Simulation summary

[DFT-r2SCAN] TiTa2AlC2 (P63/mmc, no. 194): computed band gap = 0.0 eV